First-principles data

r2SCAN+D3 gives hexagonal LaBr3 (space group P63/m) a lattice constant a of 7.976 Å and a lattice constant c of 4.513 Å. When it is measured, a = 7.971, c = 4.522 Å.